Calculated properties

formula  space group  method  ΔHf [eV atom⁻¹]
LiAg4As2  R-3m  r2SCAN meta-GGA  -0.07
BaCaTm₂O₅  Cmcm, orthorhombic  DFT (PBE)  -3.22
Han purple  P4/mmm, tetragonal  r2SCAN meta-GGA  -2.67
MoTeS  Pnma  r²SCAN+D4  -0.52